crystal, space group, case, method, work function Φ [eV]
tetragonal Sr2Ca2SbBiO, No. 107, "(100)-oriented surface, 11.9 Å thick", LDA, 3.3